Simulation summary

Within ωB97M-V//ωB97X-D3(BJ), gas-phase dissociative attachment (e + In(OAc)2 → OAc⁻ + In(OAc)) (remark: not checked against measurements) is found to have a minimum energy thermochemically required for the reaction at 0 K of -1.05 eV.

Within CCSD(T)//ωB97X-D3(BJ), dissociative electron capture by gaseous SO2Cl2 to give SOCl2⁻ and atomic oxygen (remark: not checked against measurements) is found to have a minimum energy thermochemically required for the reaction at 0 K of 1.59 eV.

the gas-phase DEA pathway of MnCl(CO)5 with MnCl(CO)4⁻ as the ionic fragment and CO as the neutral fragment was studied in B2GP-PLYP-D3(BJ)//ωB97X-D3(BJ) (remark: not checked against measurements; spin-contaminated), where its minimum energy thermochemically required for the reaction at 0 K equals -0.61 eV.

the gas-phase electron-impact dissociative ionization e + Ni(C2H4)(CO)2 → Ni(CO)2⁺ + C2H4 + 2e was studied in B2GP-PLYP-D3(BJ)//ωB97X-D3(BJ) (remark: not checked against measurements; the double hybrid and the other functionals disagree), where its minimum energy thermochemically required for the reaction at 0 K equals 10.55 eV.

the electron-induced heterolytic cleavage SbOBr3 → SbBr3⁺ + O⁻ in the gas phase was studied in ωB97M-V//ωB97X-D3(BJ) (remark: not checked against measurements), where its minimum energy thermochemically required for the reaction at 0 K equals 10.52 eV.

Within ωB97M-V//ωB97X-D3(BJ), dissociative electron capture by gaseous FeI2(CO)2 to give FeI(CO)2⁻ and atomic iodine (remark: not checked against measurements; a ground state's spin is unsure; spin-contaminated) is found to have a minimum energy thermochemically required for the reaction at 0 K of 0.10 eV.

Within r2SCAN-D4//ωB97X-D3(BJ), the gas-phase DEA pathway of Ge(SiH3)4 with Ge(SiH3)3⁻ as the ionic fragment and SiH3 as the neutral fragment (remark: not checked against measurements) is found to have a minimum energy thermochemically required for the reaction at 0 K of 0.30 eV.

Within PBE0-D3(BJ)//ωB97X-D3(BJ), the gas-phase dissociative ionization e⁻ + CF3CF=CH2 → CF3⁺ + CH2=CF + 2 e⁻ (parent molecule: 2,3,3,3-tetrafluoropropene) is found to have a minimum energy thermochemically required for the reaction at 0 K of 13.47 eV.

Within r2SCAN-D4//ωB97X-D3(BJ), the gas-phase dissociative ionization e⁻ + Ir(MeCp)(C4H6) → Ir(MeCp)⁺ + 1,3-C4H6 + 2 e⁻ (ligand: butadiene) (remark: not checked against measurements) is found to have a minimum energy thermochemically required for the reaction at 0 K of 11.10 eV.

the gas-phase electron-impact reaction e + As(SiH3)2 → As(SiH3)⁺ + SiH3 + 2e with rearrangement of the cation was studied in ωB97M-V//ωB97X-D3(BJ) (remark: not checked against measurements), where its minimum energy thermochemically required for the reaction at 0 K equals 10.91 eV.

Within CCSD(T)//ωB97X-D3(BJ), the gas-phase dissociative ionization e⁻ + SiCl2(OMe) → SiCl2 + OCH3⁺ (rearranged) + 2 e⁻ (remark: not checked against measurements) is found to have a minimum energy thermochemically required for the reaction at 0 K of 10.20 eV.

the reaction IrBr(CO)(g) + e⁻ → Ir(CO)⁺(g) + Br(g) + 2e⁻ was studied in PBE0-D3(BJ)//ωB97X-D3(BJ) (remark: not checked against measurements), where its minimum energy thermochemically required for the reaction at 0 K equals 11.55 eV.

Within B2GP-PLYP-D3(BJ)//ωB97X-D3(BJ), the gas-phase dissociative electron attachment e⁻ + CH3CO → CMe + O⁻ (parent molecule: acetyl radical) (remark: not checked against measurements) is found to have a minimum energy thermochemically required for the reaction at 0 K of 6.43 eV.

dissociative electron capture by gaseous SnO(OH)2 to give Sn(OH)2⁻ and atomic oxygen was studied in ωB97M-V//ωB97X-D3(BJ) (remark: not checked against measurements), where its minimum energy thermochemically required for the reaction at 0 K equals 1.78 eV.

Within r2SCAN-D4//ωB97X-D3(BJ), the gas-phase dissociative electron attachment e⁻ + CH2FCHF → CHF=CHF + H⁻ (parent molecule: 1,2-difluoroethyl radical) (remark: not checked against measurements) is found to have a minimum energy thermochemically required for the reaction at 0 K of 1.10 eV.

Within B2GP-PLYP-D3(BJ)//ωB97X-D3(BJ), the EI fragmentation pathway FeF + e⁻ → Fe⁺ + F + 2e⁻ (gas phase) (remark: not checked against measurements; a ground state's spin is unsure) is found to have a minimum energy thermochemically required for the reaction at 0 K of 12.39 eV.

the gas-phase dissociative electron attachment e⁻ + BCl(NMe2) → BCl + NMe2⁻ was studied in CCSD(T)//ωB97X-D3(BJ) (remark: not checked against measurements), where its minimum energy thermochemically required for the reaction at 0 K equals 3.06 eV.

the gas-phase dissociative electron attachment e⁻ + Ti(C5Me5)(OMe) → Ti(OMe) + C5Me5⁻ was studied in B2GP-PLYP-D3(BJ)//ωB97X-D3(BJ) (remark: not checked against measurements; a ground state's spin is unsure), where its minimum energy thermochemically required for the reaction at 0 K equals 3.26 eV.

dissociative electron capture by gaseous SiHBrI2 to give SiBrI2⁻ and atomic hydrogen was studied in CCSD(T)//ωB97X-D3(BJ) (remark: not checked against measurements), where its minimum energy thermochemically required for the reaction at 0 K equals 0.39 eV.

Within CCSD(T)//ωB97X-D3(BJ), the gas-phase electron-impact dissociative ionization e + SnH3(NH2) → SnH3⁺ + NH2 + 2e (remark: not checked against measurements) is found to have a minimum energy thermochemically required for the reaction at 0 K of 10.77 eV.

dissociative electron capture by gaseous SF4 to give SF3⁻ and atomic fluorine was studied in ωB97M-V//ωB97X-D3(BJ) (remark: not checked against measurements), where its minimum energy thermochemically required for the reaction at 0 K equals 1.12 eV.

the gas-phase dissociative ionization e⁻ + AuBr3 → AuBr2 + Br⁺ + 2 e⁻ was studied in ωB97M-V//ωB97X-D3(BJ) (remark: not checked against measurements; includes a large, rough spin-orbit shift), where its minimum energy thermochemically required for the reaction at 0 K equals 12.55 eV.

Within PBE0-D3(BJ)//ωB97X-D3(BJ), the gas-phase dissociative ionization e⁻ + MnI(CO)3 → Mn(CO)3⁺ + I + 2 e⁻ (remark: not checked against measurements; a ground state's spin is unsure) is found to have a minimum energy thermochemically required for the reaction at 0 K of 9.40 eV.

Within PBE0-D3(BJ)//ωB97X-D3(BJ), the gas-phase dissociative ionization e⁻ + Ru(allyl)Br(CO)3 → Ru(allyl)Br(CO)2⁺ + CO + 2 e⁻ (remark: not checked against measurements) is found to have a minimum energy thermochemically required for the reaction at 0 K of 9.63 eV.